Simulation summary

| Compound | Space group | Theory | Sizes of the largest moments within atomic spheres (V) [μB] |
|---|---|---|---|
| ScVO3 | Pnma | HSE06 hybrid DFT | 1.51 |